Calculations on an O atom (bonded to 1 In, 2 Ga and 1 Zn; 3.43 Å from the defect) at interstitial H (charge +1; as a hydroxyl; nearest metals Ga at 2.3 Å, In at 2.5 Å, Ga at 2.5 Å, Zn at 2.6 Å and Ga at 2.7 Å) in melt-quenched amorphous InGaZnO₄ (quench rate 270 K/ps) with r2SCAN (remark: such values missed their lab check; a learned potential made the glass) yield a quadrupole coupling C_Q of ¹⁷O of 2.82 MHz and a field-gradient asymmetry η of 0.80.